Crystal & Symmetry & Case & Functional & Result & experimental value \\
\hline
Sc$_{2}$PBi & P6$_{3}$/mmc, No. 194 & (11-20) face, 7.6 Å slab & r2SCAN & surface energy 1.11 J/m^2 & - \\
ScTe & P6$_{3}$/mmc, No. 194 & (11-20) face, 10.2 Å slab & HSE06 & work function Φ 3.20 eV & - \\
BaCoO2 & P3121 & - & HSE06 & unit-cell parameter a 5.889 Å; lattice constant c 6.728 Å; calculated density 5.626 g/cm3; average nearest-neighbour interatomic distance 2.117 Å; shortest interatomic distance d$_{min}$ 1.937 Å & a = 5.85, c = 6.73 Å (hexagonal, BaZnO2 type) \\
La$_{3}$RhAg$_{2}$In$_{3}$ & P-62m, No. 189 & (10-10) face, 13.0 Å slab & r2SCAN & density of states N(E) averaged over approximately E$_{F}$ ± 0.2 eV 0.818 states/eV per atom & - \\